First-principles data

Formula & Case & Method & Remark & Desorption energy [eV] \\
\hline
otherwise clean GaAs(001)-c(4×4)α & reaction H* → H(g) (desorption of a radical) at a surface Ga atom, a neighbouring As bears nothing, the dimer is the middle one of its block, 1.28 nm² cell & HSE06-D3(BJ)//r2SCAN+rVV10 & not checked against measurements; its electronic state is in doubt & 1.89 \\